First-principles data

CuSnO2 (No. 99), 2D sheet, 2 ML by PBE+D3(BJ) → ⟨dNN⟩ 2.025 angstrom, height difference Δz between the highest and lowest atoms 5.893 angstrom, average interlayer spacing 4.339 angstrom
Ti3NbSi8 (No. 8) by GGA-PBE → density of states N(E) averaged over approximately EF ± 0.4 eV 0.351 states/eV per atom
AgBiMo2O8 (No. 82) by PBEsol+U → volume 13.3 A^3/atom
ZrTiTe2Se2, sheet by HSE03 (remark: doubtful: it includes the strain energy of another functional's geometry) → mixing energy relative to isostructural ZrTiSe4 and ZrTiTe4 sheets 10.41 meV per atom